First-principles data

crystal & space group & case & functional & cell length a [Å] & b-axis lattice constant [Å] & c [Å] \\
\hline
NbP & Imm2 & (100) biaxial strain, ε$_∥$ = -3% & GGA-PBE & 3.242 & 3.442 & 11.09 \\